Simulation summary

formula & space group & system & method & remark & result \\
\hline
MgMoF₆ & R-3 & In(Mo), 1 in 4 & TM & - & DOS spin polarization near E_F 99.87 %; net spin magnetisation per cell 5 μ_B; largest local spin magnetic moment μ_spin 1.402 μ_B \\
TiBr₂I & Ama2 & - & r2SCAN+D3(BJ) & doubtful & DOS spin polarization near E_F 25.34 % \\
Ta₂Ru₃Co₃ & Pmm2 & Fe(Co) (site 1 of 2), 1 in 12 & r2SCAN & - & DOS spin polarization near E_F -37.53 %; largest local spin magnetic moment μ_spin 2.568 μ_B \\
Hf₃VS₄Se₄ & Pm & two-dimensional (2D) nanosheet, 2 layers & r2SCAN+D3(BJ) & - & DOS spin polarization near E_F 79.45 %; largest local spin magnetic moment μ_spin 1.246 μ_B \\
Mn₄Co₃Ni(100) & I4/mmm & 6.0 Å film & HSE06 & doubtful & DOS spin polarization near E_F -16.12 % \\
MnRuNiGa(110) & F-43m & 4.1 Å film & r2SCAN & doubtful & DOS spin polarization near E_F 19.90 % \\
MnGa₂SbO₈ & Cmmm & - & r2SCAN & - & DOS spin polarization near E_F 73.94 %; largest local spin magnetic moment μ_spin 2.432 μ_B \\
Nb₄O₅ & P4₂/nmc & Fe(Nb), 1 in 16 & r2SCAN+rVV10 & - & DOS spin polarization near E_F 1.69 %; net spin magnetisation per cell 1.186 μ_B; largest local spin magnetic moment μ_spin 3.260 μ_B \\